With HSE06, we obtain for scandium oxychloride [R-3m] a calculated minimum direct band gap of 6.00 eV.